DFT results

Q: What does r2SCAN meta-GGA give for AlGa2N3 [C222]?
A: The relative energy vs. C2221 ordering is 0.911 meV per atom.